{"compound": "(010) WSiGe surface", "space_group": "No. 65", "system": "8.0 Å thick film", "method": "RPBE", "near-Fermi-level density of states (DOS, window half-width ≈ 0.2 eV) [states/eV per atom]": 0.453}
{"compound": "Hf3ZrN4", "space_group": "C2/m", "method": "r2SCAN meta-GGA", "a-axis lattice constant [Å]": 10.63, "cell length b [Å]": 3.201, "unit cell dimension c [Å]": 5.556, "density [g/cc]": 12.18, "mean nearest-neighbour distance [Å]": 2.247, "β (conventional cell) [degrees]": 100.1}
{"compound": "MnNi₂Cl₆", "space_group": "No. 12", "system": "two-dimensional (2D) nanosheet, 2L", "method": "vdW-DF-cx", "largest atomic spin magnetic moment [μB]": 4.583}
{"compound": "Na₃Li₅O₄", "space_group": "No. 215", "method": "PBEsol+D3(BJ)", "mh* (harmonic average over directions) [m_e]": 1.580}
{"compound": "TaVO₅", "space_group": "No. 31", "method": "HSEsol", "computed minimum direct energy gap [eV]": 3.323}
{"compound": "(100) Sr₄MgZnN₄ surface", "space_group": "No. 65", "system": "10.8 Å thick film", "method": "DFT (PBEsol)", "computed minimum direct energy gap [eV]": 0.193}
{"compound": "SnGeSi₄", "space_group": "No. 2", "system": "neutral missing Sn atom, 36-site supercell", "method": "DFT (PBEsol)", "average outward breathing displacement of the defect's nearest neighbours [Å]": -0.207, "max. displacement of host atoms [Å]": 0.391}
{"compound": "Ge₃Si₅", "space_group": "No. 35", "system": "neutral missing Si atom (site 3 of 3), germanium-rich, 32 atoms/cell", "method": "DFT (PBEsol)", "defect formation energy [eV]": 3.0}